DFT results

Crystal & Space group & System & Method & Remark & Average electron effective mass [m0] \\
\hline
BeMgMn2Te4 & Cm & +3% [010] uniaxial strain & r2SCAN & - & 2.10 \\
Ag3Fr4NaS4 & C2/m & - & PBEsol & - & 0.63 \\
LuSF & R-3m & - & r2SCAN & - & 0.55 \\
Mo2VReTe8 & Imm2 & +2% biaxial strain in the (010) plane, other dimensions held & rev-vdW-DF2 & doubtful: the gap is so narrow that the bands may be inverted & 1.32 \\